Computed values

According to HSE, TaW2Mo13 in P4/mmm has a ΔEf of -0.04 eV per atom.
According to LAK, Ge2ZrSnO6 in Pm (remark: doubtful: it includes the strain energy of another functional's geometry) has a ΔEf of -2.12 eV per atom.
At the PET-OMat-S (machine-learned potential) level, HgCd3Se3Te in P3m1 shows a ΔEf of -0.48 eV per atom.
At the MACE-MPA-0 (machine-learned potential) level, Hf2ZrSe5Te in P3m1 (remark: doubtful: it includes the strain energy of another functional's geometry) shows a ΔEf of -1.26 eV per atom.
At the LDA level, UAsTe in I4/mmm shows a ΔEf of -0.59 eV per atom.
At the r²SCAN level, Cu4Hg2SnGeTe8 in Amm2 (remark: doubtful: it includes the strain energy of another functional's geometry) shows a ΔEf of -0.17 eV per atom.
According to AM05, Ag5NiSn2 in R3m (remark: doubtful: it includes the strain energy of another functional's geometry) has a ΔEf of 0.00 eV per atom.
According to GGA-PBE, Dy2MnS5 in Pbam has a ΔEf of -1.76 eV per atom.
At the r2SCAN+rVV10 level, HgZn6Se7 in R3m (remark: doubtful: it includes the strain energy of another functional's geometry) shows a ΔEf of -0.72 eV per atom.
At the r2SCAN+D3(BJ) level, Hf5S2Se6Te2 in P3m1 shows a ΔEf of -1.50 eV per atom.
At the LDA level, Hg3S2Te in P63mc (remark: doubtful: it includes the strain energy of another functional's geometry) shows a ΔEf of -0.19 eV per atom.
In experiments on TlF (Pbcm), the formation enthalpy is -77.1 kcal/mol. At the rev-vdW-DF2 level, TlF in Cmcm shows a ΔEf of -1.78 eV per atom.